First-principles data

Task: estimate the r2SCAN result for La2CdTl in Fm-3m.
Answer: V/N 31 Å³/atom

Q: What does LDA give for PdSb3As3P in Pm-3m, #221?
A: The V/N is 21 Å³/atom.

Task: estimate the r²SCAN+rVV10 result for Ac2AsO4(N3) in P-1.
Answer: V/N 18 Å³/atom

Q: What does r²SCAN+rVV10 give for NaAlTe2 in Fdd2, #43?
A: The V/N is 32 Å³/atom.